MACE-MPA-0 (machine-learned potential) predicts that Hf₃MoAl₂N₂ [#156] has an average volume per atom of 15.0 Å³/atom.